{"compound": "Fe12GaGe3", "space_group": "Imm2", "method": "r²SCAN", "remark": "doubtful: it includes the strain energy of another functional's geometry", "Fe₃Ge–Fe₃Ga mixing energy (P63/mmc endmembers as reference) [meV/atom]": -2.149}